{"compound": "CaIn3", "space_group": "P6_3/mmc", "method": "r²SCAN+SOC", "electronic DOS in a window of about ±0.4 eV centered on the Fermi energy [states/eV per atom]": 0.475}